crystal & symmetry & system & method & result & measured \\
\hline
LuThO$_3$Br & P4/nmm, No. 129 & - & HSE06 & calculated E$_{gap}$ 5.2 eV & - \\
Ca4PdN3 & Amm2 & - & r²SCAN+rVV10 & volume per atom 19 Å³ per atom & - \\
B2 MgAg & - & - & PBE & E$_{form}$ -0.3 eV/atom & formation enthalpy -37.6 kJ/mol (B2) \\
lanthanum oxyiodide (LaOI) & P4/nmm, No. 129 & - & r²SCAN, of the electrons alone, at long wavelengths & refractive index anisotropy (Δn) 0.128; RI 2.126 & - \\
PbHgP$_2$Se$_6$ & P$\bar{1}$, No. 2 & - & r²SCAN & high-frequency dielectric constant ε$_∞$ (r2SCAN) 7.71 & - \\
BaSrSeS & R3m, No. 160 & - & HSE06 & calculated E$_{gap}$ 3.0 eV & - \\
LiSrAlP$_2$ & P3m1, No. 156 & - & r²SCAN+rVV10 & calculated min. direct gap 1.32 eV & - \\
PtZnGe & P4/nmm, No. 129 & - & r²SCAN & ρ 10.49 g/cm3; ΔE vs. competing phases 82 meV per atom; E$_{coh}$ per atom 4.01 eV/atom; electronic DOS g(E$_F$) 0.44 per eV per atom & - \\
Zn$_2$Mo$_3$O$_8$ & P6$_3$mc, No. 186 & - & r²SCAN+U & ρ 6.35 g/cm3; ΔE vs. competing phases 94 meV per atom & - \\
niobium germanium carbide MAX phase & P6$_3$/mmc, No. 194 & - & phonons alone in PBEsol, at 300 K & electron mean free path λ (300 K) 7.4 nm & - \\
Zr4P3Te2 & R-3m & wavelength: 633, thickness: 10 & r²SCAN+rVV10 & C* 2; planar-surface α$_s$ 48 %; daylight transmittance at a film thickness of 10 nm 35 %; width of the photon-energy interval showing hyperbolic behaviour 0.30 eV; polarised reflectance contrast ΔR at 633 nm 5 points & - \\
ScIr$_3$C & Pm$\bar{3}$m, No. 221 & - & r²SCAN & planar-surface α$_s$ 49 %; negative of the ratio of the real to the imaginary part of the permittivity at 450 nm 0.00; spectral reflectance at 450 nm 54 %; polarised reflectance contrast ΔR at 450 nm 0 points & - \\
La3MgO & Pm-3m & - & r²SCAN & E$_{form}$ -1.3 eV/atom & - \\
indium arsenate (InAsO$_4$) & Cmcm, No. 63 & - & PBE & E$_{form}$ -1.4 eV/atom & InAsO4 (phase not stated): formation enthalpy -233.8 kcal/mol (298 K) \\
SrLaSn$_2$As$_3$ & R3m, No. 160 & - & r²SCAN with spin-orbit coupling & r²SCAN single-axis weight of the spin polarisation at the bottom of the conduction band 50 %; conduction-band-edge spin splitting calculated with r²SCAN 34 meV; uniaxial share of the spin texture around the valence band maximum, calculated with r2SCAN 50 %; spin splitting at the top of the valence band with the r2SCAN meta-GGA 26 meV; Rashba parameter at the conduction band minimum (r2SCAN) 0.91 eV Å & - \\
Li3InTe2I2 & R-3m & - & r²SCAN+rVV10 & volume per atom 27 Å³ per atom & - \\